Calculated properties

At the r²SCAN+rVV10 level, K2Ag2Te3 (space group Cmcm) shows a 450 nm reflectance of 24 %, a 550 nm reflectance of 25 %, a 633 nm reflectance of 23 % and a 650 nm reflectance of 23 %.
At the DFT-r2SCAN level, ScCo3C (space group Pm-3m, No. 221) shows an enthalpy of formation of -0.17 eV/atom.
According to DFT-r2SCAN, Sc2Ni3Al (space group P63/mmc, No. 194) has a magnitude of the Ni quadrupole coupling constant of 7.23 MHz, a max. NQR freq. (Ni) of 3.61 MHz, a principal EFG component V_zz at the Al site of -1.02 ×10²¹ V/m², an EFG asymmetry parameter η at the Al site of 0.00, a magnitude of the Al quadrupole coupling constant of 3.61 MHz and a max. NQR freq. (Al) of 1.08 MHz.
At the DFT-r2SCAN level, Ag2Mg(SeO3)2 (space group C2/m, No. 12) shows a mean Ag Bader volume of 17.2 Å³, a mean Mg Bader volume of 4.8 Å³, a mean Se Bader volume of 13.1 Å³ and a mean O Bader volume of 13.0 Å³.
According to r²SCAN+rVV10 shifted to the HSE06 gap, ordered RbMg0.5Cd0.5As (space group P-4m2, No. 115) has a calculated optical absorption onset relative to E_g of 0.12 eV, a photon energy hν at the 10 per micron onset of direct absorption of 2.57 eV, a direct optical absorption coefficient α at λ = 589 nm of 5.9 per μm and an ideal solar cell efficiency η (thickness L = 0.5 μm, direct absorption) of 28.2 %.
According to DFT-r2SCAN, CsAgO2 (space group Cmcm, No. 63) has a principal EFG component V_zz at the O site of -13.2 ×10²¹ V/m², an EFG asymmetry parameter η at the O site of 0.16, a magnitude of the O quadrupole coupling constant of 8.19 MHz and a max. NQR freq. (O) of 2.45 MHz.
At the DFT-r2SCAN level, Y2Cu5Zn5 (space group Pmmm) shows an yttrium 4d density of states at the Fermi energy per eV per yttrium atom of 1.25, a copper 3d density of states at the Fermi energy per eV per copper atom of 0.11 and a zinc 3d density of states at the Fermi energy per eV per zinc atom of 0.012.
At the DFT-r2SCAN level, RbYbF3 (space group Pm-3m) shows an Yb–F nearest-neighbor distance of 2.27 Å and a Rb–F nearest-neighbor distance of 3.21 Å.
According to DFT-r2SCAN, BaTa(BF4)F6 (space group P2/c, No. 13) has an E_g (r2SCAN, no SOC) of 6.66 eV.
At the DFT-HSE06 level, RbMnRuCl6 (space group P312, No. 149) shows a max. abs. magnetic moment per Mn atom (within atomic spheres) of 4.48 μ_B and a max. abs. magnetic moment per Ru atom (within atomic spheres) of 0.75 μ_B.
According to DFT-r2SCAN, LaBS3O12 (space group C2/c, No. 15) has a calculated lowest direct bandgap of 5.34 eV.
According to DFT-r2SCAN, Ra4ScWReO12 (space group R3m, No. 160) has a principal EFG component V_zz at the Sc site of 0.80 ×10²¹ V/m², an EFG asymmetry parameter η at the Sc site of 0.00, a magnitude of the Sc quadrupole coupling constant of 4.26 MHz, a max. NQR freq. (Sc) of 0.914 MHz, a principal EFG component V_zz at the W site of 8.30 ×10²¹ V/m² and an EFG asymmetry parameter η at the W site of 0.00.
According to DFT-HSE06, BrF4·2HF (space group Pc, No. 7) has a calculated electronic band gap of 2.55 eV.
At the DFT-r2SCAN level, LaPt2Zn (space group R-3m, No. 166) (remark: metallic, and in good metals electrons carry most of the heat) shows a Pugh ratio (K/G) of 2.85, a longitudinal sound velocity v_L of 3.65 km/s, a transverse sound velocity of 1.78 km/s, an average elastic wave velocity v_m of 2.00 km/s, a θ_D of 217 K and a theoretical minimum κ_L of 0.53 W m⁻¹ K⁻¹.
According to DFT-r2SCAN, Heusler Zr2TiAl has an ω_p of 3.37 eV, a root mean square (RMS) electron velocity on the Fermi surface of 3.34 ×10⁵ m/s, a ρλ of 15.5 ×10⁻¹⁶ Ω m² and a transport spin polarization P_t of -35 %.
At the DFT-r2SCAN level, RbKCu2F8 (space group I-4) shows a fluorine 2p occupation number per atom of 5.6 and a band center ε_2p − E_VBM of occupied F states of -1.98 eV.
According to DFT-HSE06, Zn2Si2As3P (space group C2) has a calculated electronic band gap of 1.79 eV.
At the r²SCAN+rVV10 level, Rb(H2Se)(SeH) (space group Cmc21, No. 36) shows an enthalpy of formation of -0.40 eV/atom.
According to DFT-r2SCAN, Sc2MgHfAs4 (space group P2/m, No. 10) has a mean Sc Bader volume of 11.1 Å³, a mean Mg Bader volume of 6.0 Å³, a mean Hf Bader volume of 14.1 Å³ and a mean As Bader volume of 30.3 Å³.
According to DFT-r2SCAN, Sr2ZrIr4Ge3 (space group P-4m2, No. 115) has a dip position in the reflection spectrum of 530 nm and a reflectivity at the dip of 37 %.
According to DFT-r2SCAN, AgAu2 (space group Cmcm) has a volume per atom of 17.4 Å³/atom.
At the DFT-r2SCAN level, CaTiSb (space group P4/nmm) shows a magnitude of the spin contribution to the titanium magnetic moment in the presence of SOC of 1.11 μ_B.
At the DFT-r2SCAN level, Ag2PdPt3S8 (space group P2/m) shows an effective mass m_n* for electrons 12° away from [101] of 0.25 m_e, an electron effective mass along b of 0.45 m_e and an effective mass m_n* for electrons 7° away from [10−1] of 0.89 m_e.
At the DFT-r2SCAN level, CaPdCu2Ga4 (space group R-3m, No. 166) shows a real part ε_1 of the complex permittivity for 633 nm light of -3.3 and an imaginary part of the dielectric function at 633 nm of 12.